SevenNet-0 (machine-learned potential) gives monoclinic LiNbO2S (Cc, no. 9) (+0.75% (001) biaxial strain) an energy relative to the unstrained structure of 0.454 meV/atom and a mean in-plane normal stress in the tension-positive convention of 0.701 GPa.
PBEsol gives CdHg2Te3 (Imm2) (-1% biaxial strain in the (010) plane) an energy relative to the unstrained structure of 1.491 meV/atom and a mean in-plane normal stress in the tension-positive convention of -0.667 GPa.
PBEsol gives rhombohedral InGaZnO4 (R3m, no. 160) (+1.2% (0001) biaxial strain) an energy relative to the unstrained structure of 2.520 meV/atom and a mean in-plane normal stress in the tension-positive convention of 3.000 GPa.
rigid-ion Morse (force field) gives cubic BaTiO3 (Pm-3m) (-1.6% biaxial strain in the (001) plane) an energy relative to the unstrained structure of 4.500 meV/atom and a mean in-plane normal stress in the tension-positive convention of -3.600 GPa.
PET-OMat-S (machine-learned potential) gives Ti2TaNbB8 (Pmmm) (+1.5% biaxial strain in the (100) plane) an energy relative to the unstrained structure of 7.357 meV/atom and a mean in-plane normal stress in the tension-positive convention of 8.678 GPa.
PBE+D3(BJ) gives rhombohedral In7P5As2 (R3m, no. 160) (+0.5% (0001) biaxial strain) an energy relative to the unstrained structure of 0.525 meV/atom and a mean in-plane normal stress in the tension-positive convention of 0.624 GPa.
PBEsol gives cubic CsRb3H4 (Pm-3m, no. 221) (+1.5% [110] uniaxial strain) an energy relative to the unstrained structure of 0.314 meV/atom and a σ (uniaxial, tension positive) of 0.280 GPa.
r2SCAN gives tetragonal ScInN2 (P4/mmm, no. 123) (+3.38% shear deformation between [100] and [001]) an energy relative to the unstrained structure of 6.091 meV/atom and a stress in shear of 4.766 GPa.
PBEsol predicts that high quartz (SiO2) (+1.5% (10-10) biaxial strain) has an energy relative to the unstrained structure of 3.915 meV/atom and a mean in-plane normal stress in the tension-positive convention of 3.090 GPa.
MEAM (force field) gives 4H-SiC (P6_3mc, no. 186) (+3% (0001) biaxial strain) an energy relative to the unstrained structure of 35.81 meV/atom and a mean in-plane normal stress in the tension-positive convention of 17.51 GPa.
r2SCAN gives a 2D form of GaSe (+1.5% uniaxial strain along the shortest lattice vector) an energy relative to the unstrained structure of 1.506 meV/atom, an in-plane uniaxial stress (+ tensile, − compressive) of 1.107 N/m and a hole conductivity effective mass (directional harmonic mean) of 2.698 m0.
vdW-DF2 gives monoclinic SnGeO4 (P2_1/c, no. 14) (+1% (001) biaxial strain) an energy relative to the unstrained structure of 1.495 meV/atom and a mean in-plane normal stress in the tension-positive convention of 2.064 GPa.
MEAM (force field) gives rhombohedral PdNi (R-3m, no. 166) (+1.5% (0001) biaxial strain) an energy relative to the unstrained structure of 5.737 meV/atom and a mean in-plane normal stress in the tension-positive convention of 4.430 GPa.
PET-MAD-S 1.6 (machine-learned potential) predicts that rock-salt CaTe (Fm-3m, no. 225) (-2% [001] uniaxial strain) has an energy relative to the unstrained structure of 3.663 meV/atom and a σ (uniaxial, tension positive) of -1.881 GPa.
PBEsol gives zinc-blende ZnTe (+0.8% (001) biaxial strain) an energy relative to the unstrained structure of 0.634 meV/atom and a mean in-plane normal stress in the tension-positive convention of 0.517 GPa.
rigid-ion Morse (force field) gives orthorhombic Sn3SiO8 (Pmmm, no. 47) (+1% (010) biaxial strain) an energy relative to the unstrained structure of 3.212 meV/atom and a mean in-plane normal stress in the tension-positive convention of 4.577 GPa.